First-principles data

With r2SCAN, we obtain for IrB (P6_3/mmc) a density of states N(E) averaged over approximately E_F ± 0.4 eV of 0.138 states/eV per atom.